r2SCAN meta-GGA predicts that Y2PdSn4 [Amm2] has an energy of formation of -0.6 eV/atom.
r²SCAN+rVV10 shifted to the HSE06 gap gives C16H14CdN2O6 [C2/c] a refractive index at long wavelengths of 1.85, an electronic permittivity of 3.41, a refractive index at 589 nm of 1.92, a birefringence at long wavelengths of 0.407, a birefringence at 589 nm of 0.499 and a Abbe number of 14.
r2SCAN meta-GGA predicts that YCu3Pd4O12 [Im-3] has a mean spins with what they induce (Cu) of 1.05 μB.
r2SCAN meta-GGA predicts that Sc3P2Se [P-3m1] has a states at the Fermi level per eV per atom of its element (Sc 3d) of 0.41, a states at the Fermi level per eV per atom of its element (P 3p) of 0.041 and a states at the Fermi level per eV per atom of its element (Se 4p) of 0.046.
r2SCAN meta-GGA gives BaZrZn4 [P6/mmm] an elastic constant (C11) of 136 GPa, an elastic constant (C12) of 41.7 GPa, an elastic constant (C13) of 22.4 GPa, an elastic constant (C33) of 107 GPa and an elastic constant (C44) of 14.1 GPa.
r2SCAN meta-GGA gives FeSn4 [P4/mmm] a states at the Fermi level per eV per atom of its element (Fe 3d) of 0.60, a states at the Fermi level per eV per atom of its element (Sn 5s) of 0.050 and a states at the Fermi level per eV per atom of its element (Sn 5p) of 0.22.
r²SCAN+rVV10 gives Ba2InSnS5 [Cmc2_1] an elastic constant (C44) of 20.5 GPa, an elastic constant (C55) of 20.9 GPa and an elastic constant (C66) of 29.2 GPa.
HSE06 hybrid DFT gives SrAlSi5O2N7 [P1] a calculated band gap of 4.8 eV.
r2SCAN meta-GGA predicts that Cu(SeO2)2(AsF6)2 [C2] has a distance to the next valence band of its spin of 0.24 eV and a distance to the valence top of the other spin of 0.28 eV.
r2SCAN meta-GGA gives Zr7Bi4 [C2/m] a calculated band gap with spin-orbit coupling of 0.00 eV.
r2SCAN meta-GGA gives MgHf3Pt2 [Pmc2_1] a resistivity times mean free path along worst axis of 39.6 ×10⁻¹⁶ Ω m².
r2SCAN meta-GGA gives Cs3Eu(AsO4)2 [P2_1/m] an electrons per atom (filled shells, Cs 5p) of 5.9, a band centre from the valence band top (filled shells, Cs 5p) of -6.63 eV, an electrons per atom (filled shells, Eu 5d) of 1.2, a band centre from the valence band top (filled shells, Eu 5d) of -3.17 eV, an electrons per atom (filled shells, Eu 4f) of 6.2 and a band centre from the valence band top (filled shells, Eu 4f) of -0.81 eV.